Mg1 Sr1 Zn1 in P-6m2, #187, Al_Zn, 1 out of 12 | HSE | energy of substitution: 0.04 eV
Si3 Sn1 in P-4m2, #115, Bi_Sn (site 2 of 2), 1 out of 6 | BEEF-vdW | energy of substitution: 1.11 eV